- Pt3Ni (space group Pmmm), (110) surface, 4.4 Å film: DFT-LDA (remark: doubtful) near-EF spin polarization -36.61 %
- Ni4Co5Ru (space group Pm, No. 6), Mn_{Co} (site 3 of 5), 10% Mn: HSE density of states N(E) averaged over approximately EF ± 0.4 eV 0.274 states/eV per atom, near-EF spin polarization -17.08 %, net μ_spin per cell 30.57 μB, maximum spin magnetic moment on a single atom 3.844 μB